Simulation summary

Formula  Space group  Theory  Spin magnetic moment of U [μB]  experiment
B4U  #127  revTPSS  0.00  -
UAl3  Pm-3m  vdW-DF-cx  1.98  -
NaCl-type NU  -  HSE06+D3  1.71  ordered moment 0.75 μB (NaCl type, for U, 0 K, neutron diffraction)
AlB2-type B2U  -  r²SCAN-L  0.00  -
U3Si  I4/mcm  RPBE  0.00  -
Ru2Si2U  #139  vdW-DF2  2.27  ordered moment 0.03 μB (for U, low temperature ordered moment)
OU  #225  revTPSS  1.50  -
As2U  #129  GGA-PBEsol  1.28  ordered moment 1.6 μB (tetragonal, for U, neutron diffraction)
Si3U  #221  AM05  0.00  -